Computed values

compound; space group; system; functional; remark; result
trigonal Hf2Mo; P-3m1, trigonal; -; r2SCAN; -; (ρλ)_c 9.590 10⁻¹⁶ Ω m²
tetragonal PdNi2Al3; P4/mmm, tetragonal; -; r2SCAN; -; (ρλ)_c 9.923 10⁻¹⁶ Ω m²
hexagonal SrRh3Sn2; P6mm, hexagonal; on the lattice of CaRh3Sn2; PBEsol; -; (ρλ)_c 6.896 10⁻¹⁶ Ω m²
rock-salt titanium(IV) carbide; -; -0.75% uniaxial strain along [001]; r2SCAN+rVV10; -; "(ρλ)_c 23.48 10⁻¹⁶ Ω m²; E_strained − E_unstrained 0.870 meV/atom; uniaxial stress (tension positive) -3.805 GPa"
CaZrIr; P4/nmm; -; r2SCAN; -; (ρλ)_c 40.96 10⁻¹⁶ Ω m²
tetragonal SrCaRh2Ge2; P4mm, tetragonal; -; r2SCAN; -; (ρλ)_c 16.54 10⁻¹⁶ Ω m²
trigonal In2AlP3; P-3m1, trigonal; -3% biaxial strain in the (0001) plane, other dimensions held; PBEsol; -; "(ρλ)_c 11.62 10⁻¹⁶ Ω m²; E_strained − E_unstrained 23.27 meV/atom; ⟨σ_∥⟩ (tension positive) -7.157 GPa"
tetragonal CaAlSi; P4/nmm, tetragonal; -; r2SCAN; -; (ρλ)_c 21.33 10⁻¹⁶ Ω m²
Mg2Y3Sn; P-3m1; -; r2SCAN; -; (ρλ)_c 20.75 10⁻¹⁶ Ω m²
tetragonal Mo2Ru3; I4/mmm, tetragonal; on the lattice of V2Ru3; r2SCAN; -; (ρλ)_c 15.24 10⁻¹⁶ Ω m²
tetragonal BaAlGaSn2; I-4m2, tetragonal; on the lattice of BaMgGaSn2; r2SCAN; -; (ρλ)_c 21.49 10⁻¹⁶ Ω m²
tetragonal MgYLu2O; P4/mmm, tetragonal; -; r2SCAN; -; (ρλ)_c 16.49 10⁻¹⁶ Ω m²
tetragonal BaAuIn3; I4mm, tetragonal; -; r2SCAN; -; (ρλ)_c 22.01 10⁻¹⁶ Ω m²
tetragonal Ta2V2GeSi; P4mm, tetragonal; -; r2SCAN; -; (ρλ)_c 13.78 10⁻¹⁶ Ω m²
tetragonal GaAl2N2Sb; I-4m2, tetragonal; on the lattice of GaAl2N2As; r2SCAN; -; (ρλ)_c 87.71 10⁻¹⁶ Ω m²
tetragonal CaTaIr2Al; I-4m2, tetragonal; on the lattice of CaZrIr2Al; PBEsol; -; (ρλ)_c 13.40 10⁻¹⁶ Ω m²
tetragonal Ti3InAl2; P4/mmm, tetragonal; -; r2SCAN; -; (ρλ)_c 40.67 10⁻¹⁶ Ω m²
Mg2CuSn; P4/mmm; on the lattice of Mg2AuSn; r2SCAN; -; (ρλ)_c 9.806 10⁻¹⁶ Ω m²
SrCuSn; P4/nmm; -; r2SCAN; -; (ρλ)_c 140.3 10⁻¹⁶ Ω m²
tetragonal PdNiSi; P4_2/mmc, tetragonal; -; r2SCAN; -; (ρλ)_c 6.624 10⁻¹⁶ Ω m²
tetragonal SrCdZnSi2; I-4m2, tetragonal; -; PBEsol; -; (ρλ)_c 36.66 10⁻¹⁶ Ω m²
rhombohedral V2In2N; R-3m, rhombohedral; -; r2SCAN; doubtful: two programs disagree under PBEsol; (ρλ)_c 26.79 10⁻¹⁶ Ω m²
Ta2NbC2Si; I4mm; on the lattice of Ta2VC2Si; r2SCAN; -; (ρλ)_c 651.8 10⁻¹⁶ Ω m²
tetragonal LaZnGa3; I4mm, tetragonal; -; PBEsol; -; "(ρλ)_c 34.30 10⁻¹⁶ Ω m²; ν (Hill average) 0.293; longitudinal sound velocity v_l (polycrystalline) 4.274 km s⁻¹; shear sound speed (polycrystalline) 2.313 km s⁻¹; Debye temperature derived from elastic moduli 286.4 K"